Calculated properties

Task: estimate the optB88-vdW//r2SCAN+rVV10 result for the reaction [C2H5S]* + Hf(NMe2)4 → NMe2* + [C2H5S]Hf(NMe2)3 (Hf(NMe2)4 = tetrakis(dimethylamido)hafnium) at a full inhibitor layer of ethanethiol (bound by EtSH + OH* → C2H5S* + H2O; 3.3 per nm²), less one molecule per cell, on amorphous HfO2 with 6.7 OH per nm² (1.19 nm² cell) (remark: not checked against measurements; in the adsorbed product the ligand only bridges to the surface; one patch of a glass that a learned potential made).
Answer: ΔE, separated reactants → adsorbed products -1.18 eV